Computed values

crystal & symmetry & system & method & remark & result \\
\hline
CTe₂ & No. 60 & biaxially strained by +2.4% in the (001) plane & HSE06+D3 & - & atomic volume 39.9 A^3/atom \\
ordered Ga₀.₃₇₅Al₀.₆₂₅P₀.₁₂₅As₀.₈₇₅ & No. 6 & [001] axis strained uniaxially by -0.8% & GFN1-xTB (tight binding) & - & atomic volume 22.3 A^3/atom \\
Ru-Pt-Ni compound RuPt₆Ni & No. 123 & - & GGA-PBEsol & - & N(E) within ~0.2 eV of EF 1.572 states/eV per atom; near-EF spin polarization -8.92 %; G_VRH 104.0 GPa; Young's modulus E in the Hill approximation 278.3 GPa; elastic stiffness c11 397.7 GPa; elastic stiffness c12 227.4 GPa \\
Al & No. 229 & 5 GPa & OFR2 & - & N(E) within ~0.2 eV of EF 0.394 states/eV per atom; average Fermi velocity 15.84 10⁵ m/s \\
NaBaTiBiO₆ & No. 216 & biaxially strained by +1% in the (001) plane & BLYP & doubtful & electron band mass 0.34 m_e \\
In-Sn-Bi compound InSnBi & No. 107 & - & RPA@r²SCAN & doubtful: it includes the strain energy of another functional's geometry & formation energy 0.10 eV/atom \\
TaNb5Mo6 & Immm & -1.5% biaxial strain in the (100) plane & GGA-PBEsol & - & calculated band gap Eg 0.00 eV \\
LaBiCu₂O₄ (lanthanum bismuth copper oxide) & No. 164 & - & SevenNet-l3i5 (machine-learned potential) & - & elastic stiffness c44 9.59 GPa; Hill-averaged Poisson ratio 0.401; longitudinal sound velocity vl (polycrystalline) 4.695 km s⁻¹; speed of sound (shear waves, polycrystal) 1.906 km s⁻¹; elastic Debye temperature θD 244.9 K \\
Cs₃H₂F & No. 139 & - & PBE0 & - & calculated direct band gap 4.379 eV; median ħω of optical transitions 12.63 eV \\
SrGe2I6 & C2/m & +1% biaxial strain in the (001) plane & r2SCAN meta-GGA & - & electron band mass 0.50 m_e \\
Hf₂Co₆B (hafnium cobalt boride) & No. 225 & biaxially strained by -1.5% in the (001) plane & SCAN & - & calculated band gap Eg 0.00 eV \\
ZrPo & No. 194 & - & PBEsol+SOC & doubtful: the average over energy may be far from the value at the Fermi level itself, and can even change the other way & N(E) within ~0.2 eV of EF 0.560 states/eV per atom \\